| crystal | case | theory | remark | ΔE_elec(separated reactants → TS5, Si–N bond breaking) [kJ mol⁻¹] |
|---|---|---|---|---|
| the aqueous cleavage of the Si-N bond of Si(NHSiH3)F2-NHSiH3 (a cluster model of silicon nitride) by H2F3⁻ | 3 further explicit waters, etchant at 1 mol/L, associative path | ωB97M-V/SMD//B3LYP-D4 | this method missed its lab check; no saddle was found, so a constrained structure stands in for it | -102.7 |